{"formula": "Ga2AlN3", "sg": "Imm2", "xc": "a calculation of effective masses (r²SCAN on HSE06's structure, without spin-orbit coupling)", "energy separation between the highest and second-highest valence bands at the VBM k-point [eV]": 0.04}
{"formula": "Mg4Nb2O9", "sg": "P-3c1", "xc": "a calculation of effective masses (r²SCAN on HSE06's structure, without spin-orbit coupling)", "energy separation between the highest and second-highest valence bands at the VBM k-point [eV]": 0.00}
{"formula": "zinc-blende MgTe", "xc": "a calculation of effective masses (r²SCAN on HSE06's structure, without spin-orbit coupling)", "energy separation between the highest and second-highest valence bands at the VBM k-point [eV]": 0.00}
{"formula": "zircon-type ScAsO4", "xc": "a calculation of effective masses (r²SCAN on HSE06's structure, without spin-orbit coupling)", "energy separation between the highest and second-highest valence bands at the VBM k-point [eV]": 0.41}
{"formula": "GaCl2", "sg": "Pnna", "xc": "a calculation of effective masses (r²SCAN on HSE06's structure, without spin-orbit coupling)", "energy separation between the highest and second-highest valence bands at the VBM k-point [eV]": 0.07}
{"formula": "Hf3SnO8", "sg": "P2", "xc": "a calculation of effective masses (r²SCAN on HSE06's structure, without spin-orbit coupling)", "energy separation between the highest and second-highest valence bands at the VBM k-point [eV]": 0.08}
{"formula": "pyrite-type MgTe2", "sg": "Pa-3", "xc": "a calculation of effective masses (r²SCAN on HSE06's structure, without spin-orbit coupling)", "energy separation between the highest and second-highest valence bands at the VBM k-point [eV]": 0.22}
{"formula": "Sr2Ge3O8", "sg": "C2/m", "xc": "a calculation of effective masses (r²SCAN on HSE06's structure, without spin-orbit coupling)", "energy separation between the highest and second-highest valence bands at the VBM k-point [eV]": 0.36}
{"formula": "AlSe", "sg": "R3m", "xc": "a calculation of effective masses (r²SCAN on HSE06+D3's structure, without spin-orbit coupling)", "energy separation between the highest and second-highest valence bands at the VBM k-point [eV]": 1.50}